DFT results

According to DFT (PBEsol), GeSi3O8 in C2 (under biaxial strain of -2.4% in the (100) plane, other dimensions fixed) has an average nearest-neighbor distance ⟨dNN⟩ of 1.634 Å, a shortest center-to-vertex distance in the Ge coordination polyhedron of 1.741 Å and a d_max from Ge to its first coordination shell of 1.743 Å.
At the DFT (PBEsol) level, Ca2HfZrO6 in Fm-3m (at the lattice parameters of Sr2HfZrO6) shows an average nearest-neighbor distance ⟨dNN⟩ of 2.222 Å and a mean Ca-site bond distance (CN = 12) of 2.910 Å.
According to DFT (LDA), Cs2Ge2Cl3Br3 in Cm (strained +1.5% in shear between [001] and [010]) has an average nearest-neighbor distance ⟨dNN⟩ of 2.756 Å, a shortest center-to-vertex distance in the Cs coordination polyhedron of 3.587 Å and a d_max from Cs to its first coordination shell of 3.871 Å.
According to DFT (PBEsol), FePtNi in P3m1 (at the lattice parameters of FeCoNi) has an average nearest-neighbor distance ⟨dNN⟩ of 2.380 Å and a mean Pt-site bond distance (CN = 12) of 2.506 Å.
At the DFT (PBEsol) level, Ni3Cu3Sn2 in Pmm2 (+1% uniaxial strain along [001], other dimensions held) shows an average nearest-neighbor distance ⟨dNN⟩ of 2.577 Å, a shortest center-to-vertex distance in the Ni coordination polyhedron of 2.542 Å and a d_max from Ni to its first coordination shell of 2.806 Å.
According to DFT (PBE), Zr2Ag in I4/mmm (+2% strain along the [100] axis, no transverse cell relaxation) has an average nearest-neighbor distance ⟨dNN⟩ of 3.059 Å, a shortest center-to-vertex distance in the Ag coordination polyhedron of 3.059 Å and a d_max from Ag to its first coordination shell of 3.328 Å.
According to PBE+D3(BJ), PtSeS in P-3m1 (at the lattice parameters of HfSeS) has an average nearest-neighbor distance ⟨dNN⟩ of 2.465 Å and a mean Pt-site bond distance (CN = 6) of 2.465 Å.
At the rev-vdW-DF2 level, TaWTe4 in P-6m2 (strained +1.5% in shear between [1-100] and [0001]) shows an average nearest-neighbor distance ⟨dNN⟩ of 2.768 Å, a shortest center-to-vertex distance in the Ta coordination polyhedron of 2.789 Å and a d_max from Ta to its first coordination shell of 2.793 Å.
According to DFT (PBEsol), Sc2GaAlO6 in P-6m2 (+1.6% strain along the [0001] axis, no transverse cell relaxation) has an average nearest-neighbor distance ⟨dNN⟩ of 1.953 Å, a shortest center-to-vertex distance in the Ga coordination polyhedron of 1.879 Å and a d_max from Ga to its first coordination shell of 1.994 Å.
According to DFT (PBE), HfZr3O8 in P-4m2 (under biaxial strain of +1.6% in the (001) plane, other dimensions fixed) has an average nearest-neighbor distance ⟨dNN⟩ of 2.088 Å, a shortest center-to-vertex distance in the Zr coordination polyhedron of 2.087 Å and a d_max from Zr to its first coordination shell of 2.089 Å.
According to DFT (PBEsol), a two-dimensional structure of WSeTe has an average nearest-neighbor distance ⟨dNN⟩ of 2.586 Å, a thickness d from the bottommost to the topmost atom of 3.772 Å, a cell length a of 3.382 Å, a length of lattice vector b of 5.832 Å and a mean W-site bond distance (CN = 6) of 2.620 Å.
According to DFT (PBEsol), a two-dimensional structure of Zn2PCl has an average nearest-neighbor distance ⟨dNN⟩ of 2.322 Å, a thickness d from the bottommost to the topmost atom of 3.425 Å, a cell length a of 3.925 Å and a mean Cl-site bond distance (CN = 3) of 2.526 Å.
According to DFT (PBE), marcasite-type OsP2 in Pnnm (+1.6% uniaxial strain along [010], other dimensions held) has an average nearest-neighbor distance ⟨dNN⟩ of 2.311 Å, a shortest center-to-vertex distance in the Os coordination polyhedron of 2.390 Å and a d_max from Os to its first coordination shell of 2.404 Å.
According to DFT (PBEsol), a sheet of SnSeTe has an average nearest-neighbor distance ⟨dNN⟩ of 2.849 Å, a thickness d from the bottommost to the topmost atom of 4.023 Å, a cell length a of 3.657 Å and a mean Sn-site bond distance (CN = 6) of 2.926 Å.
At the DFT (PBEsol) level, WAl in C2/m (at the lattice parameters of TiAl) shows an average nearest-neighbor distance ⟨dNN⟩ of 2.634 Å and a mean W-site bond distance (CN = 12) of 2.827 Å.
At the DFT (PBE) level, MgC6 in P6/mmm (on the lattice of InC6) shows an average nearest-neighbor distance ⟨dNN⟩ of 1.767 Å and a mean Mg-site bond distance (CN = 30) of 4.213 Å.
According to DFT (PBEsol), HgS in P63mc (+2.25% shear strain between [11-20] and [1-100]) has an average nearest-neighbor distance ⟨dNN⟩ of 2.548 Å, a shortest center-to-vertex distance in the Hg coordination polyhedron of 2.548 Å and a d_max from Hg to its first coordination shell of 2.556 Å.
According to PBE+D3(BJ), Pt2SSe3 in P2/m (-4.5% uniaxial strain along [010], other dimensions held) has an average nearest-neighbor distance ⟨dNN⟩ of 2.441 Å, a shortest center-to-vertex distance in the S coordination polyhedron of 2.390 Å and a d_max from S to its first coordination shell of 2.408 Å.
At the DFT (PBEsol) level, spinel ZnCo2S4 (under biaxial strain of +2.4% in the (110) plane, other dimensions fixed) shows an average nearest-neighbor distance ⟨dNN⟩ of 2.271 Å, a shortest center-to-vertex distance in the S coordination polyhedron of 2.253 Å and a d_max from S to its first coordination shell of 2.373 Å.
At the DFT (PBEsol) level, HfTiNb2N4 in P2/m (+2% strain along the [010] axis, no transverse cell relaxation) shows an average nearest-neighbor distance ⟨dNN⟩ of 2.168 Å, a shortest center-to-vertex distance in the Nb coordination polyhedron of 2.189 Å and a d_max from Nb to its first coordination shell of 2.248 Å.
At the DFT (PBE) level, SnSi3 in Pmn21 (at the lattice parameters of GeSi3) shows an average nearest-neighbor distance ⟨dNN⟩ of 2.329 Å and a mean Sn-site bond distance (CN = 4) of 2.502 Å.
At the DFT (PBEsol) level, NbMoAs2 in P-6m2 (strained +3.6% in shear between [1-100] and [11-20]) shows an average nearest-neighbor distance ⟨dNN⟩ of 2.580 Å, a shortest center-to-vertex distance in the As coordination polyhedron of 2.552 Å and a d_max from As to its first coordination shell of 2.702 Å.
At the DFT (PBEsol) level, In4SrP2 in R-3m (at the lattice parameters of Li4SrP2) shows an average nearest-neighbor distance ⟨dNN⟩ of 2.617 Å and an average distance from the In site to the atoms in its nearest-neighbour shell of 2.838 Å.
At the DFT (LDA) level, InGa7P8 in P3m1 (+3% biaxial strain in the (0001) plane, other dimensions held) shows an average nearest-neighbor distance ⟨dNN⟩ of 2.377 Å, a shortest center-to-vertex distance in the P coordination polyhedron of 2.355 Å and a d_max from P to its first coordination shell of 2.545 Å.
At the DFT (r2SCAN) level, Cd2Ge2N3Br3 in R3 (at the lattice parameters of Cd2Ge2N3Cl3) shows an average nearest-neighbor distance ⟨dNN⟩ of 2.146 Å and a mean Br-site bond distance (CN = 2) of 2.566 Å.
According to DFT (PBE), MgLa2TiO6 in R-3 (on the lattice of MgLa2WO6) has an average nearest-neighbor distance ⟨dNN⟩ of 2.091 Å and a mean Ti-site bond distance (CN = 6) of 1.987 Å.
At the DFT (PBE) level, a two-dimensional structure of Pt2ZrTiS8 shows an average nearest-neighbor distance ⟨dNN⟩ of 2.438 Å, a thickness d from the bottommost to the topmost atom of 3.002 Å, a cell length a of 3.569 Å, a length of lattice vector b of 11.81 Å and a mean Pt-site bond distance (CN = 6) of 2.426 Å.
At the DFT (PBEsol) level, NbNi9Ga2 in P4/mmm (+2% biaxial strain in the (001) plane, other dimensions held) shows an average nearest-neighbor distance ⟨dNN⟩ of 2.522 Å, a shortest center-to-vertex distance in the Nb coordination polyhedron of 2.560 Å and a d_max from Nb to its first coordination shell of 2.579 Å.
At the DFT (PBE) level, InGaN2 in Cm (+3% strain along the [100] axis, no transverse cell relaxation) shows an average nearest-neighbor distance ⟨dNN⟩ of 2.041 Å, a shortest center-to-vertex distance in the In coordination polyhedron of 2.150 Å and a d_max from In to its first coordination shell of 2.216 Å.
At the DFT (PBEsol) level, γ-Zn3P2O8 (+2% strain along the [010] axis, no transverse cell relaxation) shows an average nearest-neighbor distance ⟨dNN⟩ of 1.640 Å, a shortest center-to-vertex distance in the Zn coordination polyhedron of 1.936 Å and a d_max from Zn to its first coordination shell of 2.280 Å.
At the DFT (PBEsol) level, Pd3Pt3Si2 in Pmmm (at the lattice parameters of Pd3Ni3Si2) shows an average nearest-neighbor distance ⟨dNN⟩ of 2.570 Å and a mean Pt-site bond distance (CN = 12) of 2.587 Å.
At the DFT (PBEsol) level, α-germanium(IV) nitride (under biaxial strain of -2.4% in the (0001) plane, other dimensions fixed) shows an average nearest-neighbor distance ⟨dNN⟩ of 1.812 Å, a shortest center-to-vertex distance in the N coordination polyhedron of 1.805 Å and a d_max from N to its first coordination shell of 1.829 Å.